Task: estimate the hybrid DFT (HSE06) result for HfAs2O7 [P21/c].
Answer: computed E_g 6.2 eV

Q: What does DFT (r2SCAN) give for the Ba2Zn2BrF7 (001) surface [P21/m]?
A: The IP is 6.4 eV.

Task: estimate the DFT (r2SCAN) result for SrTh3Si8 [P6/mmm].
Answer: shear modulus 42 GPa and E-modulus 109 GPa

Task: estimate the DFT (r2SCAN) result for MoSBr [F-43m].
Answer: shear modulus 37 GPa and E-modulus 91 GPa

Task: estimate the DFT (r2SCAN) result for CaCoO3 [Pnma].
Answer: ρ_calc 4.88 g/cm^3 and energy relative to the most stable decomposition products 75 meV per atom

Task: estimate the r2SCAN+U result for Cu2AsO4 [P-1] (temperature: 300).
Answer: four-phonon scattering fraction for heat-carrying modes at 300 K from the Boltzmann transport equation with r2SCAN+U 30.2 % and mean free path at which the normalized cumulative κ_ph reaches 0.5 at 300 K in r²SCAN+U BTE calculations 2.1 nm

Task: estimate the hybrid DFT (HSE06) result for LaSn3P3 [C2/m].
Answer: computed E_g 0.0 eV

Task: estimate the phonons alone in r2SCAN, at 300 K result for Zr3TiNbBeB9 [P3m1].
Answer: r2SCAN electron mean free path at 300 K 35.6 nm

Q: What does r2SCAN+rVV10 give for HfNiGe [F-43m]?
A: The ρ_calc is 10.54 g/cm^3, the energy relative to the most stable decomposition products is -88 meV per atom and the cohesive energy (E_coh) is 6.03 eV atom⁻¹.

Q: What does DFT (r2SCAN) give for the (311) surface of Ca3Ti4N7 [C2/m]?
A: The E_surf is 1.0 J/m^2.

Q: What does DFT (r2SCAN) give for Cu6HfTaTe7I [R3m] (temperature: 300)?
A: The lattice thermal conductivity along the most conductive direction at 300 K (BTE, r2SCAN) is 0.98 W/mK, the isotope-pure κ_ph at T = 300 K, averaged over directions (BTE, r2SCAN) is 0.76 W/mK, the r2SCAN BTE 4ph share of heat-carrying phonon scattering at T = 300 K is 19.3 %, the cutoff MFP giving half of the total lattice thermal conductivity at 300 K by the BTE with the r2SCAN meta-GGA is 27.0 nm, the lattice thermal conductivity along the a axis at 300 K from the Boltzmann transport equation with r2SCAN is 0.64 W/mK and the κ_lat,b (300 K, BTE, r2SCAN) is 0.64 W/mK.

Q: What does hybrid DFT (HSE06) give for Cu2SiTe3 [P42/mnm]?
A: The total magnetic moment per atom is 0.0 μB/atom.